Calculated properties

formula  functional  remark  thermochemical onset at 0 K [eV]
the gas-phase dissociative ionization e⁻ + P(CF3)3 → P(CF3)2 + CF3⁺ + 2 e⁻  ωB97M-V//ωB97X-D3(BJ)  not checked against measurements  11.96